[r2SCAN with spin-orbit coupling] In₄SnS₈ (stannum indium sulfide) (No. 160), temperature: 300, doping: 20: conductivity effective mass at an electron concentration of 10²⁰ cm⁻³ and 300 K = 0.28 m0, (S²σ)_max for electron doping (CRTA, τ = 10 fs, T = 300 K) = 1.6 μW/(cm K²), maximum n-type power factor along the best axis at room temperature (τ = 10 fs) = 1.8 μW/(cm K²), conductivity effective mass at a hole concentration of 10²⁰ cm⁻³ and 300 K = 2.50 m0, power factor S²σ at optimal hole doping at room temperature for a relaxation time of 10 fs = 23.2 μW/(cm K²), (S²σ)_max for hole doping along the highest-PF axis (CRTA, τ = 10 fs, T = 300 K) = 28.9 μW/(cm K²)
[r2SCAN] CsCuZrSe₃ (No. 63), temperature: 300, doping: 20: conductivity effective mass at an electron concentration of 10²⁰ cm⁻³ and 300 K = 0.74 m0, Fermi surface complexity factor at room temperature for an electron concentration of 10²⁰ cm⁻³ = 6.7, (S²σ)_max for electron doping (CRTA, τ = 10 fs, T = 300 K) = 23.2 μW/(cm K²), maximum n-type power factor along the best axis at room temperature (τ = 10 fs) = 69.7 μW/(cm K²), ratio of the maximum n-type power factor along the best axis to the worst-axis power factor at the same carrier concentration and 300 K = 375.0, conductivity effective mass at a hole concentration of 10²⁰ cm⁻³ and 300 K = 0.55 m0
[r2SCAN with spin-orbit coupling] hexagonal antiperovskite Ba₃SbN, temperature: 300, doping: 20: conductivity effective mass at an electron concentration of 10²⁰ cm⁻³ and 300 K = 0.51 m0, (S²σ)_max for electron doping (CRTA, τ = 10 fs, T = 300 K) = 6.6 μW/(cm K²), maximum n-type power factor along the best axis at room temperature (τ = 10 fs) = 8.5 μW/(cm K²), conductivity effective mass at a hole concentration of 10²⁰ cm⁻³ and 300 K = 0.50 m0, power factor S²σ at optimal hole doping at room temperature for a relaxation time of 10 fs = 2.5 μW/(cm K²), (S²σ)_max for hole doping along the highest-PF axis (CRTA, τ = 10 fs, T = 300 K) = 3.1 μW/(cm K²)
[r2SCAN with spin-orbit coupling] BaZrTe₃ (No. 62), temperature: 300, doping: 20: conductivity effective mass at an electron concentration of 10²⁰ cm⁻³ and 300 K = 0.59 m0, (S²σ)_max for electron doping (CRTA, τ = 10 fs, T = 300 K) = 8.5 μW/(cm K²), maximum n-type power factor along the best axis at room temperature (τ = 10 fs) = 22.9 μW/(cm K²), conductivity effective mass at a hole concentration of 10²⁰ cm⁻³ and 300 K = 0.69 m0, power factor S²σ at optimal hole doping at room temperature for a relaxation time of 10 fs = 6.8 μW/(cm K²), (S²σ)_max for hole doping along the highest-PF axis (CRTA, τ = 10 fs, T = 300 K) = 10.0 μW/(cm K²)
[r2SCAN with spin-orbit coupling] Zn₃WN₄ (No. 31), temperature: 300, doping: 20: conductivity effective mass at an electron concentration of 10²⁰ cm⁻³ and 300 K = 1.71 m0, (S²σ)_max for electron doping (CRTA, τ = 10 fs, T = 300 K) = 17.2 μW/(cm K²), maximum n-type power factor along the best axis at room temperature (τ = 10 fs) = 27.0 μW/(cm K²), conductivity effective mass at a hole concentration of 10²⁰ cm⁻³ and 300 K = 1.65 m0, power factor S²σ at optimal hole doping at room temperature for a relaxation time of 10 fs = 5.6 μW/(cm K²), (S²σ)_max for hole doping along the highest-PF axis (CRTA, τ = 10 fs, T = 300 K) = 14.2 μW/(cm K²)
[r2SCAN with spin-orbit coupling] YCu₃S₃ (No. 148), temperature: 300, doping: 20: conductivity effective mass at an electron concentration of 10²⁰ cm⁻³ and 300 K = 0.87 m0, (S²σ)_max for electron doping (CRTA, τ = 10 fs, T = 300 K) = 14.1 μW/(cm K²), maximum n-type power factor along the best axis at room temperature (τ = 10 fs) = 14.7 μW/(cm K²), conductivity effective mass at a hole concentration of 10²⁰ cm⁻³ and 300 K = 0.85 m0, power factor S²σ at optimal hole doping at room temperature for a relaxation time of 10 fs = 8.5 μW/(cm K²), (S²σ)_max for hole doping along the highest-PF axis (CRTA, τ = 10 fs, T = 300 K) = 12.2 μW/(cm K²)
[r2SCAN with spin-orbit coupling] Sr₅Pb₃ (No. 140), temperature: 300, doping: 20: conductivity effective mass at an electron concentration of 10²⁰ cm⁻³ and 300 K = 0.87 m0, conductivity effective mass at a hole concentration of 10²⁰ cm⁻³ and 300 K = 1.56 m0
[r2SCAN with spin-orbit coupling] Ca₃SbN (No. 221), temperature: 300, doping: 20: conductivity effective mass at an electron concentration of 10²⁰ cm⁻³ and 300 K = 0.35 m0, (S²σ)_max for electron doping (CRTA, τ = 10 fs, T = 300 K) = 5.3 μW/(cm K²), maximum n-type power factor along the best axis at room temperature (τ = 10 fs) = 5.3 μW/(cm K²), conductivity effective mass at a hole concentration of 10²⁰ cm⁻³ and 300 K = 0.37 m0, power factor S²σ at optimal hole doping at room temperature for a relaxation time of 10 fs = 3.5 μW/(cm K²), (S²σ)_max for hole doping along the highest-PF axis (CRTA, τ = 10 fs, T = 300 K) = 3.5 μW/(cm K²)
[r2SCAN with spin-orbit coupling] Ba₂ZnSb₂ (No. 72), temperature: 300, doping: 20: conductivity effective mass at an electron concentration of 10²⁰ cm⁻³ and 300 K = 0.92 m0, (S²σ)_max for electron doping (CRTA, τ = 10 fs, T = 300 K) = 7.5 μW/(cm K²), maximum n-type power factor along the best axis at room temperature (τ = 10 fs) = 11.4 μW/(cm K²), conductivity effective mass at a hole concentration of 10²⁰ cm⁻³ and 300 K = 0.57 m0, power factor S²σ at optimal hole doping at room temperature for a relaxation time of 10 fs = 6.0 μW/(cm K²), (S²σ)_max for hole doping along the highest-PF axis (CRTA, τ = 10 fs, T = 300 K) = 7.7 μW/(cm K²)
[r2SCAN with spin-orbit coupling] Tl₂CdSiTe₄ (No. 121), temperature: 300, doping: 20: conductivity effective mass at an electron concentration of 10²⁰ cm⁻³ and 300 K = 0.71 m0, (S²σ)_max for electron doping (CRTA, τ = 10 fs, T = 300 K) = 5.0 μW/(cm K²), maximum n-type power factor along the best axis at room temperature (τ = 10 fs) = 7.2 μW/(cm K²), conductivity effective mass at a hole concentration of 10²⁰ cm⁻³ and 300 K = 0.62 m0, power factor S²σ at optimal hole doping at room temperature for a relaxation time of 10 fs = 4.6 μW/(cm K²), (S²σ)_max for hole doping along the highest-PF axis (CRTA, τ = 10 fs, T = 300 K) = 6.1 μW/(cm K²)